With HSE06, we obtain for orthorhombic Tl2Ag2TiSe4 (C222, no. 21) a calculated lowest direct bandgap of 2.26 eV, a calculated band gap with SOC of 1.77 eV and a calculated direct gap E_g,dir with spin-orbit coupling included of 2.14 eV.
With HSE06, we obtain for Li2MoCl6 (R-3) a calculated lowest direct bandgap of 1.57 eV.